Calculated properties

GaAl₂N₂P (Cm), biaxial ε_∥ = +1.2%, (100) plane / HSE06 hybrid DFT / calculated E_g (direct): 1.102 eV
CaMg₂P₂O₈ (P-3) / r2SCAN meta-GGA / min. optical phonon freq. at Γ (imag. as negative): 90.30 cm^-1 / one-third of the trace of the high-frequency dielectric tensor: 2.403 / orientationally averaged refractive index in the long-wavelength limit: 1.550 / double refraction (n_e − n_o): 0.001